r2SCAN+rVV10 gives zinc-doped tetragonal ZrO<sub>2</sub> (space group P42/nmc) with Zn on 3.12% of its cation sites and compensating vacancies on 1.56% of its O sites (-2% biaxial strain relative to the polar phase's (001) plane, lowest-energy orientation for this phase, one Zr<sub>31</sub>ZnO<sub>63</sub> SQS cell) (remark: this method missed its lab check) a one third of the trace of the static dielectric tensor at fixed strain of 44.5, an out-of-plane static permittivity at constant strain, with the four-fold axis perpendicular to the film of 18.7, a lowest principal static dielectric constant at constant strain of 18.7, an intermediate principal component of the static permittivity tensor (clamped) of 51.2 and a largest eigenvalue of the static dielectric tensor at fixed strain of 63.6.
PBEsol predicts that a (110) SrO/BaO superlattice in the rock-salt structure (2 and 1 cation planes in turn, stress-free, space group Immm, pseudocubic axes a ≤ b, single domain at 0 K and fixed strain) (remark: not checked against measurements) has a mean static relative permittivity of 36.6, an ε<sub>⊥</sub>(ω = 0) normal to the layers of 29.7, a static dielectric constant along a of 37.1, a total (electronic + ionic) dielectric constant along b of 37.1 and a static dielectric tensor component ε<sub>cc</sub> of 35.6.
r2SCAN+rVV10 with PBEsol's Born charges and ε∞ gives a rutile TiO<sub>2</sub> supercell (8 formula units) containing 2 interstitial H plus 1 Mg substituting for Ti (most stable arrangement identified, unstressed, Cm (No. 8), ideal rutile frame with a ≤ b, mechanically clamped monodomain at 0 K) (remark: this method missed its lab check; undoped rutile TiO2 comes out much too soft) a mean static relative permittivity of 58.3, a static dielectric constant along a of 42.6, a total (electronic + ionic) dielectric constant along b of 42.7 and a static dielectric tensor component ε<sub>cc</sub> of 89.5.
r2SCAN+rVV10 predicts that Yb-substituted polar orthorhombic HfO<sub>2</sub> with Yb on 12.5% of cation sites and 3.12% of the O sites vacant to compensate it (fully relaxed, single Hf<sub>28</sub>Yb<sub>4</sub>O<sub>62</sub> SQS) has a one third of the trace of the static dielectric tensor at fixed strain of 21.9, a static dielectric tensor component ε<sub>11</sub> at fixed strain, with 1 along the long axis a of 18.9, an ε<sub>22</sub>(0), electronic plus ionic, at fixed strain of 21.9 and a static relative permittivity ε<sub>r</sub> along the polar c-axis at constant strain of 24.9.